DFT results

When amorphous Ge–Si–As–Te (15 at.% Ge, 7 at.% Si, 35 at.% As and 43 at.% Te) is calculated with a learned potential, the mass density is 4.950 g/cm³, the number density is 31.727 atoms/nm³ and the mean coordination number is 2.847. We ran r²SCAN+rVV10 on amorphous Si-Al-B-Ba-O-N (cation ratio Si:Al:B:Ba = 57:23:12:8, N/(N+O) = 0.48) (remark: a learned potential made the glass) and found that its mass density is 3.033 g/cm³, its elastic modulus is 123.715 GPa, its mean coordination of the cations is 4.203, its bond length averaged over all bonds is 1.886 Å and its ΔEf is -2.035 eV/atom. When amorphous HfSiAlOx (Hf:Si:Al = 67:27:6) is calculated with r²SCAN+rVV10 (remark: a learned potential made the glass), the mass density is 7.179 g/cm³, the elastic modulus is 123.814 GPa, the mean coordination of the cations is 5.605, the bond length averaged over all bonds is 2.000 Å and the ΔEf is -3.463 eV/atom. We ran r²SCAN+rVV10 on amorphous SnInWOx (Sn:In:W = 48:32:20) (remark: a learned potential made the glass) and found that its mass density is 6.711 g/cm³, its elastic modulus is 105.522 GPa, its mean coordination of the cations is 5.705, its bond length averaged over all bonds is 2.056 Å and its ΔEf is -1.879 eV/atom. When amorphous Hf55Sr25La20 oxide is calculated with r²SCAN+rVV10 (remark: a learned potential made the glass), the mass density is 7.403 g/cm³, the elastic modulus is 94.225 GPa, the mean coordination of the cations is 6.333, the bond length averaged over all bonds is 2.296 Å and the ΔEf is -3.650 eV/atom. We ran r²SCAN+rVV10 on amorphous Zr57Mg43 oxide (remark: a learned potential made the glass) and found that its mass density is 4.591 g/cm³, its elastic modulus is 128.398 GPa, its mean coordination of the cations is 5.659, its bond length averaged over all bonds is 2.086 Å and its ΔEf is -3.395 eV/atom. When amorphous Co–Hf–Ni–B (56 at.% Co, 10 at.% Hf, 6 at.% Ni and 28 at.% B) is calculated with r²SCAN (remark: a learned potential made the glass), the mass density is 9.38 g/cm³. We ran r²SCAN+rVV10 on amorphous Sn-Zn-O (cation ratio Sn:Zn = 73:27) (remark: a learned potential made the glass) and found that its mass density is 6.40 g/cm³. We ran r²SCAN+rVV10 on amorphous Si-Al-O-N (cation ratio Si:Al = 63:37, N/(N+O) = 0.17) (remark: a learned potential made the glass) and found that its mass density is 2.637 g/cm³, its elastic modulus is 107.584 GPa, its mean coordination of the cations is 4.053, its bond length averaged over all bonds is 1.707 Å and its ΔEf is -2.642 eV/atom. We ran r²SCAN+rVV10 on amorphous SiBZrOx (Si:B:Zr = 60:32:8) (remark: a learned potential made the glass) and found that its mass density is 2.320 g/cm³, its elastic modulus is 44.420 GPa, its mean coordination of the cations is 3.763, its bond length averaged over all bonds is 1.594 Å and its ΔEf is -2.880 eV/atom. When amorphous Ge–Sb–Se (21 at.% Ge, 17 at.% Sb and 62 at.% Se) is calculated with a learned potential, the mass density is 4.525 g/cm³, the number density is 32.090 atoms/nm³ and the mean coordination number is 2.652. We ran r²SCAN+rVV10 on amorphous AlSiCaOx (Al:Si:Ca = 69:23:8) (remark: a learned potential made the glass) and found that its mass density is 2.95 g/cm³. We ran r²SCAN+rVV10 on amorphous Sn-Zn-In-O (cation ratio Sn:Zn:In = 54:35:11) (remark: a learned potential made the glass) and found that its mass density is 6.459 g/cm³, its elastic modulus is 120.041 GPa, its mean coordination of the cations is 5.408, its bond length averaged over all bonds is 2.063 Å and its ΔEf is -1.722 eV/atom. We ran r²SCAN+rVV10 on amorphous Ge–Si–Sb–Te (24 at.% Ge, 16 at.% Si, 15 at.% Sb and 45 at.% Te) (remark: a learned potential made the glass) and found that its mass density is 5.113 g/cm³, its elastic modulus is 28.170 GPa, its mean coordination number is 2.977, its bond length averaged over all bonds is 2.636 Å and its ΔEf is 0.067 eV/atom. We ran a learned potential on amorphous Ga–Si–Te–Se (7 at.% Ga, 18 at.% Si, 18.8 at.% Te and 56.2 at.% Se) and found that its mass density is 3.969 g/cm³, its number density is 30.536 atoms/nm³ and its mean coordination number is 2.540. We ran r²SCAN+rVV10 on amorphous In–Ge–Te–Se (11 at.% In, 17 at.% Ge, 46 at.% Te and 26 at.% Se) (remark: a learned potential made the glass) and found that its mass density is 5.275 g/cm³, its elastic modulus is 20.940 GPa, its mean coordination number is 2.803, its bond length averaged over all bonds is 2.658 Å and its ΔEf is -0.133 eV/atom.